Simulation summary

- hydroxylated monoclinic HfO2(-111), with 2.3 terminal OH and 2.3 bridging OH per nm², band of the Hf-O stretch of OH bonded to Hf (mixed with the torsion of OH bonded to Hf; 3 modes per cell), 1.3 nm² cell: DFT (PBEsol) (remark: such values missed their lab check in r2SCAN+rVV10) harmonic wavenumber (intensity-weighted mean) 512 cm-1
- bare amorphous InGaZnO4 substrate, surface O atom (bonded to Ga and 2 In; 2.9 Å below the adsorbate-free surface's top heavy atom) beside reacted InEt3 (split into C4H10In (on O) and C2H5 (on In)), coverage 0.86 per nm²: HSE06 ΔSCF on r2SCAN+rVV10 geometries (remark: its lab check passed, but had no case like this; one small patch, and a learned potential made the glass; other products may be lower) core-level O 1s binding energy (from the vacuum level of the adsorbate-free surface, calibrated to one measured line) 535.98 eV, core-level O 1s binding-energy shift (relative to the substrate's own line) -0.07 eV
- single adatom of Cu on a one-layer-thick MoTe2 sheet, unreacted with the surface: HSE06+D3(BJ)//r2SCAN+rVV10 (remark: the same calculation in r2SCAN+rVV10 missed its lab check) binding energy against the free atom (positive if bound) 1.62 eV
- amorphous mixed oxide of indium, gallium and zinc in the atomic proportions 10:1:1, In atom (bonded to 5 O; 2.79 Å from the defect) at an O vacancy holding one H (charge +1; as H on metal; the missing O was bonded to 3 In; nearest metals In at 1.9 Å, In at 2.2 Å, In at 2.8 Å, In at 3.3 Å and In at 3.6 Å): DFT (r2SCAN) (remark: such values missed their lab check, which had only other elements; a learned potential made the glass) quadrupole coupling C_Q of ¹¹⁵In 313 MHz, field-gradient asymmetry η 0.47
- MgAg2In in Fm-3m: DFT (r2SCAN) (remark: not checked against measurements; the lattice has imaginary phonons at 295 K in one or more functionals) share of the projected density of states at the Fermi level (In p orbitals) 54 %
- elementary step W(N(CH3)2)(ads) → W(ads) + N(CH3)2(ads) on the W(110) surface: harmonic transition-state theory on RPBE//rev-vdW-DF2 log10 of the forward rate constant in s⁻¹ (200 °C) 7.3, log10 of the forward rate constant in s⁻¹ (300 °C) 8.3, log10 of the forward rate constant in s⁻¹ (400 °C) 9.0, log10 of the backward rate constant in s⁻¹ (300 °C, per site at unit coverages) 7.5
- indium vacancy with incorporated hydrogen near the interface between amorphous Al2O3 and the amorphous In3GaZn2O8 beneath it, 2.3 Å into the amorphous In3GaZn2O8 from interface 1: DFT (r2SCAN) (remark: one site in one model; includes a wider rearrangement of the stack; the defect moves or rebonds away from this site; not checked against measurements) binding energy (positive if bound) relative to interstitial H 5.3 Å into the amorphous In3GaZn2O8 (Fermi level at the CBM of amorphous In3GaZn2O8) 0.67 eV
- reaction 16/3 RuAl(s) + Ru(Me-amd)2(CO)2(g) → 2/3 Al2O3(s) + 4 AlN(s) + 19/3 Ru(s) + 11/2 C(s) + 9/2 CH4(g), Me-amd: N,N'-dimethylacetamidinate: r2SCAN+rVV10//rev-vdW-DF2 (remark: this method missed its lab check, putting depositions too far uphill) electronic reaction energy -16.79 eV, reaction free energy with each gas at 1 bar (200 °C) -18.04 eV, reaction free energy with each gas at 1 bar (300 °C) -18.21 eV, reaction free energy with each gas at 1 bar (400 °C) -18.37 eV
- gaseous Nb(SH), name: (sulfanyl)niobium: r2SCAN-D4//ωB97X-D3(BJ) (remark: the triplet is spin-contaminated, so the true gap may differ much) electronic energy of the triplet relative to the quintet 0.59 eV
- gas-phase dissociative electron attachment e⁻ + GaHMe → GaMe + H⁻: CCSD(T)//ωB97X-D3(BJ) (remark: not checked against measurements) thermochemical threshold energy at 0 K 0.83 eV
- N interstitial at the coincidence-lattice interface between Al3Sc(111) and Ru(0001), one solute atom per 0.87 nm², matched at 3:13 surface cells, rotated by 16.1°, Ru strained by 2.7% and 2.7%: DFT (r2SCAN) (remark: this method missed its lab check; an idealized interface, with no sites tried inside the Ru; the conductor would break within itself first) Rice-Wang change in the work of separation per solute atom (negative if embrittling) (solute on the Ru fracture surface) -0.12 eV, change in the work of separation per area (solute on the Ru fracture surface) -0.02 J/m²
- amorphous mixed oxide of indium, gallium and zinc in the atomic proportions 1:3:2, In atom (with a share of the trapped electrons; neighbours O at 2.07, 2.17 and 2.24 Å; nearest metal In at 2.91 Å; 1.82 Å from the defect) at an O vacancy (charge 0; the missing O was bonded to 2 In, 1 Ga and 1 Zn; nearest metals In at 1.8 Å, In at 1.9 Å, Ga at 2.2 Å, Zn at 2.5 Å and Ga at 3.6 Å): HSE06 ΔSCF on r2SCAN geometries (remark: not checked against measurements; a learned potential made the glass) core-level In 3d binding-energy shift (relative to its element's mean in the defect-free film) -0.47 eV
- NaCl-type lanthanum monotelluride, r2SCAN structure: r2SCAN+SOC (remark: without dispersion, so weakly bound layers or chains may lie too far apart) product ρλ of resistivity and mean free path (constant mean free path) 14.2 ×10⁻¹⁶ Ω m²
- zirconium in P63/mmc, coherent (10-11) twin boundary: DFT (r2SCAN) (remark: not checked against measurements) fault energy 109 mJ/m²
- P21/c Hf0.5Zr0.5O2 co-doped with 12.5% Y and 6.25% Ti on the cation sublattice, charge-compensated by vacancies on 3.12% of O sites, stress-free, one quasi-random Hf13Zr13Y4Ti2O62 cell: DFT (PBEsol) mean static permittivity (at fixed strain) 20.1, lowest principal static permittivity (at fixed strain) 16.2, middle principal static permittivity (at fixed strain) 20.7, highest principal static permittivity (at fixed strain) 23.2
- the gas-phase dissociative ionization e⁻ + SiN → Si + N⁺ + 2 e⁻, parent molecule: silicon mononitride: r2SCAN-D4//ωB97X-D3(BJ) (remark: not checked against measurements) thermochemical threshold energy at 0 K 19.33 eV
- amorphous Ga-Zn-O with Ga:Zn = 1:2, Ga atom (neighbours O at 1.82, 1.83 and 1.87 Å; nearest metal Zn at 2.84 Å; 1.81 Å from the defect) with the most spin in its sphere at an O vacancy (charge +1; the missing O was bonded to 2 Ga and 2 Zn; nearest metals Zn at 1.7 Å, Ga at 1.8 Å, Ga at 2.2 Å, Zn at 2.9 Å and Ga at 3.6 Å): DFT (r2SCAN) (remark: a learned potential made the glass; this form is never the stable one in HSE06) net s spin on the atom (in its PAW sphere) 0.056 electrons, net p spin on the atom (in its PAW sphere) 0.079 electrons, net d spin on the atom (in its PAW sphere) 0.016 electrons
- β-silicon nitride in P63/m, Pt interstitial defect, in its lowest form at each charge: hybrid DFT (HSE06) (remark: the supercell may bias an open shell's anisotropy; not checked against measurements) slope of the formation energy with tensile biaxial strain in the (001) plane (charge +1, Fermi level at the valence band top) -108 meV/%, slope of the formation energy with tensile strain under uniaxial stress along [100] (charge +1, Fermi level at the valence band top, minimum over orientations) -104 meV/%, slope of the formation energy with tensile strain under uniaxial stress along [100] (charge +1, Fermi level at the valence band top, maximum over orientations) 51 meV/%
- alpha-quartz SiO2 in P3221, interstitial Si, net spin 0 μB at charge +2 and 1 μB at charge +1, in a metastable form at charge +1: hybrid DFT (HSE06) mass-weighted displacement ΔQ between the charge states (+2/+1) 8.20 amu^½ Å, largest displacement of an atom between the charge states (+2/+1) 0.82 Å
- CHCHCHCHCHCHCHC on the Al-terminated (001) surface of θ-phase CuAl2: RPBE//rev-vdW-DF2 (remark: the same calculation in rev-vdW-DF2 missed its lab check) formation energy (against CH4(g) and H2(g)) 10.64 eV
- the gas-phase dissociation CH2FCHF2 → CH2FCHF + F, parent molecule: 1,1,2-trifluoroethane: CCSD(T)//ωB97X-D3(BJ) (remark: not checked against measurements) bond dissociation energy at 0 K 5.07 eV
- am-Al2O3 with a surface F concentration of 7.2 at./nm², Cl atom (in BCl2; bonded to B; Cl-B 1.84 Å) of reacted BCl3 (split into BCl2 (on O) and Cl (on Al)), coverage 0.90 per nm²: r2SCAN ΔSCF on r2SCAN+rVV10 geometries (remark: its lab check passed, but had no case like this; one small patch, and a learned potential made the glass; the surface is metastable, as it has a lower form; other products may be lower) core-level Cl 2p3/2 binding energy (from the vacuum level of the adsorbate-free surface, calibrated to one measured line) 206.03 eV
- Mo (bulk) in Im-3m, etch reaction Mo(s) + 3 HCOOH(g) → Mo(HCOO)3(g) + 1.5 H2(g): r2SCAN+rVV10 overall reaction energy per atom removed 0.42 eV
- Sc5Re2C7 in Cmmm, axes c < a < b: DFT (r2SCAN) lattice constant a 7.771 Å, lattice constant b 13.662 Å, lattice constant c 3.213 Å
- nitrided SiO2 on the (0001) and (000-1) faces of 4H-SiC, Si atom (bonded to 4 C at 1.85 to 1.91 Å; 3.6 Å from the defect's centre; 5.7 Å into the 4H-SiC from the interface at the Si face (0001) of 4H-SiC) at interstitial H (charge -1; 7.1 Å into the 4H-SiC from the interface at the C face (000-1) of 4H-SiC) in a stack: HSE06 ΔSCF (remark: atoms' shifts narrowly missed their lab check; one small model of the interface; the frozen core made Si's shifts 12% too large in test molecules) core-level Si 2p binding-energy shift (relative to the same atom without the defect) -0.40 eV
- gaseous BMeCl, name: chloro(methyl)boron: ωB97X-D3(BJ) Hirshfeld charge on the B atom 0.10 e, Hirshfeld charge on the methyl ligand -0.03 e, Hirshfeld charge on the Cl atom -0.06 e, Hirshfeld spin population on the B atom 0.74, Hirshfeld spin population on the methyl ligand 0.12, Hirshfeld spin population on the Cl atom 0.14
- Si(CH3)(N(C(CH3)(NCH3))(CH3)) adsorbed on the (0001) surface of cobalt: r2SCAN+rVV10//rev-vdW-DF2 (remark: the same calculation in rev-vdW-DF2 missed its lab check) formation energy (against CH4(g), NH3(g), SiH4(g) and H2(g)) 2.94 eV
- bare Cu2O(111), ordered monolayer of the alcohol C4H10O (R-OH → RO* + H*, R = butyl, H* on a surface anion), 4.84 molecules per nm², 3 per cell: rev-vdW-DF2 (remark: not checked against measurements; a non-stoichiometric surface may be more stable; not every molecule is bonded to the surface; protons moved, so the layer isn't quite the equation's product; includes a rearrangement of the surface) reaction energy per molecule (from the uncoated surface and the gas, negative if favourable) -1.28 eV, reaction energy per area (from the uncoated surface and the gas, negative if favourable) -6.2 eV/nm²
- initially bare AlN(10-10) surface at HBr coverage of 2.2 nm⁻², 0.93 nm² cell: r2SCAN+rVV10 (remark: from a provisional projection) mean H-N ICOHP (added H bonded to 1 N) -8.50 eV, mean H-N bond order ICOBI (added H bonded to 1 N) 0.82
- clean p(2×2)-reconstructed Si(100) surface with asymmetric dimers compared with amorphous HfO2 bearing 6.7 OH groups per nm², initial uptake of PH3 with no inhibitor, precursor at 10 Pa: transition-state theory on r2SCAN+rVV10 (no better than guessing on published processes) (remark: this method missed its lab check on sticking probabilities; first steps on ideal surfaces, not a film's selectivity; one patch of a glass that a learned potential made; the limits are for a further step that takes 1 s or no time; this approach missed its lab check on selectivity; uptake on HfO2 may be too low; uptake on bare Si may be too low) lower limit of log10 of the uptake rate on bare Si over that on HfO2 (400 °C) 5.3, lower limit of log10 of the uptake rate on bare Si over that on HfO2 (500 °C) 3.4, lower limit of log10 of the uptake rate on bare Si over that on HfO2 (600 °C) 1.6, upper limit of log10 of the uptake rate on bare Si over that on HfO2 (400 °C) 17.0, upper limit of log10 of the uptake rate on bare Si over that on HfO2 (500 °C) 15.7, upper limit of log10 of the uptake rate on bare Si over that on HfO2 (600 °C) 14.2
- the gas-phase dissociative ionization e⁻ + TeCl(OiPr) → TeCl⁺ + OiPr + 2 e⁻: PBE0-D3(BJ)//ωB97X-D3(BJ) (remark: not checked against measurements) thermochemical threshold energy at 0 K 11.02 eV
- clean AlAs(110), band of the symmetric C-H stretch of CH3 bonded to C (3 modes per cell) at the reacting site after the step AsH2C(CH3)3(g) → AsHC(CH3)3* + H* (at two bonded surface atoms (bare Al and bare As)), 1.4 nm² cell: DFT (PBEsol) (remark: the product may have lower forms) mean length of the stretching bonds 1.107 Å